Computed values

CuSbTe (C2/m) | r2SCAN+rVV10 | real part ε_1 of the complex permittivity for 633 nm light: 18 | ε″(633 nm): 12
CuGa₁₂Al₆ (R3̄, rhombohedral) | r²SCAN | real part ε_1 of the complex permittivity for 633 nm light: -35 | ε″(633 nm): 30
PtAu2Zn8 (C2/m) | r²SCAN | real part ε_1 of the complex permittivity for 633 nm light: -17 | ε″(633 nm): 14
Sr₃CaCu (Pm3̄m, cubic) | r²SCAN | real part ε_1 of the complex permittivity for 633 nm light: -9.5 | ε″(633 nm): 5.6